Computed values

Task: estimate the revPBE result for C15 ZrCr2 in Fd-3m.
Answer: spin magnetic moment of Cr 0.00 μB

Q: What does PBE+U give for CrF3 in R-3c?
A: The spin magnetic moment of Cr is 2.41 μB.
As measured, it has an ordered moment of 3 μB (rhombohedral VF3 type, for Cr, neutron diffraction).

Task: estimate the optB86b-vdW result for Cr5Ge3 in I4/mcm, #140.
Answer: spin magnetic moment of Cr 0.82 μB